Formula & Space group & System & Functional & Remark & Result \\
\hline
Pd2Te & I4/mmm & (001) surface, 16.5 Å film & GGA-PBEsol & - & workfunction 4.4 eV \\
trigonal Ta2Mo2CN3 & P3m1, #156 & - & PET-OMat-S (machine-learned potential) & - & elastic stiffness coefficient c44 227.2 GPa; isotropic Poisson ratio (VRH) 0.259 \\
monoclinic Sc4BBrCl4 & C2/m, #12 & (0 1 0) slab, 7.1-Å-thick slab & vdW-DF3-opt2 & - & calculated energy band gap 0.0 eV \\
trigonal CaMgPt2Al2 & P-3m1, #164 & In_Al defect, 1/12 substitution & GGA-PBEsol & - & density of states within about 0.4 eV of the Fermi energy 0.358 states/eV per atom \\
trigonal Zr3C2N & P-3m1, #164 & (10-10) slab, 11.4-Å-thick slab & SCAN+rVV10 & doubtful: it includes the strain energy of another functional's geometry & surface energy γ 4.0 J m⁻² \\
rhombohedral ordered In0.125Ga0.375Al0.5P & R3m, #160 & Ga_Al (q = 0) defect (site 2 of 4), 48-atom host supercell, chemical potentials taken from the elemental phases & SevenNet-0+D3(BJ) (machine-learned potential) & - & ΔEf 0.4 eV \\
hexagonal LaAlGe & P6_3/mmc, #194 & V_La (q = 0) defect (site 2 of 2), 48-atom host supercell, chemical potentials taken from the elemental phases & r2SCAN+SOC & - & ΔEf 3.2 eV \\
tetragonal Ga2S2Te & I4_1md, #109 & - & GGA-PBEsol & - & atomic volume 25 Å^3/atom \\